First-principles data

[DEVSIM, from full matrix elements in PBEsol, on HSE06's bands] B3 beryllium sulphide, carriers: holes, level: full, length: 16, thickness: 5, oxide: 1, gates: 2, supply: 0.7, off: -8: on-state drain current per unit width of the p-channel device = 730 μA/μm
[DFT-r2SCAN] Zn3V2O8 [Cmce], (130) surface: ionisation energy = 7.9 eV
[DFT-r2SCAN] Nb12O29 [C2/m]: D_calc = 4.55 g cm⁻³, decomposition energy (negative if stable) = -7 meV atom⁻¹, atomisation energy per atom = 6.77 eV/atom, total density of states (TDOS) at E_F = 0.16 per eV per atom
[DFT-r2SCAN] Y3Si2 [P4/mbm] (remark: the magnetic order is undecided): maximum local magnetic moment = 0.12 Bohr magnetons, magnetisation μ_0M = 0.07 T, absolute value of the spin polarization at E_F = 16 %